Computed values

With RPBE on r²SCAN geometries, we obtain for interstitial Pt in ZrSi2 (Cmcm) (remark: not checked against measurements) a solution energy of Pt relative to bulk Pt of -0.48 eV.
With HSE06 hybrid DFT, we obtain for missing O atom near the interface of amorphous La2O3 with amorphous SiO2 (a-La2O3 side of interface 1, d = 3.1 Å) (remark: one site in one model; the glass itself may hold the carrier; a lower structure may be missing; this method missed its lab check) a +2/+1 CTL referenced to the VBM of amorphous La2O3 of 3.81 eV.
With HSE06-D3(BJ)//r²SCAN+rVV10, we obtain for the reaction AsH3(g) → AsH2* + H* (dissociative adsorption; AsH2 goes to the In atom and H to the Sb atom) at two bonded surface atoms (bare In and bare Sb) on clean InSb(110) (1.80 nm² cell) (remark: r2SCAN+rVV10 missed its lab check on barriers) an activation energy from the adsorbed state of 1.30 eV, an apparent barrier referenced to separated reactants of 0.57 eV and a backward reaction barrier of 0.88 eV.
Calculations on the Ta(i) defect in alpha-Al2O3 (No. 167) (charge +2, spin 1/2, about Ci symmetry, nucleus: Al with 6 O at 1.80 to 2.00 Å, 2.91 Å from the atom with the most spin, mean of 2 alike) with r²SCAN on HSE06 geometries (remark: this charge is never the stable one; the isotropic part lacks core polarization) yield a ²⁷Al Fermi contact coupling A_iso of 13.1 MHz and a b(²⁷Al) = (A_∥ − A_iso)/2 of 0.65 MHz.